Calculated properties

Within r2SCAN+rVV10, a nanosheet of Cu1 Mn1 Te3 Y1 (space group No. 63) (1 layer thick) (remark: doubtful: it includes the strain energy of another functional's geometry) is found to have a formation enthalpy of -0.8 eV per atom.

A neutral Ta-on-Na antisite defect in Bi2 Na1 O6 Ta1 (space group No. 146) (40-atom supercell, elemental reference states) was studied in LDA (remark: doubtful: it includes the strain energy of another functional's geometry), where its energy of formation equals 2.1 eV.

The (100) surface of Ca2Ni2GaC (space group Immm) (4.0 Å film) was studied in HSE06, where its workfunction equals 3.5 eV.

A substitutional Ir impurity in Fe (space group No. 225) (sublattice concentration 1/27) was studied in r2SCAN (remark: doubtful: the cells may be in different spin or electronic states, so their differences needn't come from the stated change), where its total magnetic moment per cell equals 70.83 μ_B.

A sheet of HfVSe3Te (space group Cm) (2 layers) was studied in MS-PBEl, where its net magnetic moment μ equals 0.2 μB/atom.

Within HSE12s, a nanosheet of Cl6 Cu2 Sn1 is found to have a computed energy gap between occupied and unoccupied states of 2.986 eV.

Within MACE-MPA-0 (machine-learned potential), a neutral vacant Al site (site 1 of 4) in Al4 As7 Ga4 Sb1 (space group No. 8) (32-atom supercell, elemental reference states) is found to have an energy of formation of 3.1 eV.

Ag1 Te2 Zn1 (space group No. 122) was studied in HSE06, where its computed band-gap energy equals 0.0 eV.

the Co1 Ni5 Pd2 (001) surface (space group No. 71) (7.5 Å thin film) was studied in r2SCAN+rVV10, where its workfunction equals 4.6 eV.

Within r2SCAN+D3(BJ)-ATM, a F-on-O substitution (next to 2 Sc, 1 V and 1 Zn) in O4 Sc1 V1 Zn1 (space group No. 74) (sublattice concentration 1/16) is found to have an electron spin polarization in an energy window around EF of 99.98 %, a total magnetic moment per cell of 9 μ_B and a largest atomic spin magnetic moment of 1.827 μ_B.

Within PBEsol, a Gd-on-Ag substitution in Ag2 S4 Sn1 Zn1 (space group No. 121) (sublattice concentration 1/8) (remark: doubtful) is found to have a total magnetic moment per cell of 6.728 μ_B and a largest atomic spin magnetic moment of 6.785 μ_B.

the Au2 Cs1 P1 (010) surface (space group No. 63) (7.2 Å thin film) was studied in HSE12s, where its computed band-gap energy equals 1.7 eV.

the As1 Ti2 (001) surface (space group No. 62) (12.2 Å thin film) was studied in HSE06, where its workfunction equals 4.1 eV.

Within PBEsol+DMFT, Al3 Fe4 V1 (space group No. 123) is found to have a maximum PM-phase persistent d-shell moment of 0.598 μ_B and a maximum short-time (τ = 0) d-shell moment of 1.792 μ_B.

the Co1 Si1 Sr1 (100) surface (space group No. 129) (5.8 Å thin film) was studied in PBEsol+DMFT, where its maximum PM-phase persistent d-shell moment equals 0.145 μ_B, its maximum short-time (τ = 0) d-shell moment equals 1.361 μ_B and its quasiparticle mass renormalization equals 1.159.

Within PBEsol, a neutral vacant Pd site (site 2 of 5) in Mg1 Pd12 Sc3 (space group No. 123) (supercell size: 32 atoms) is found to have a density of states within about 0.4 eV of the Fermi energy of 0.737 states/eV per atom.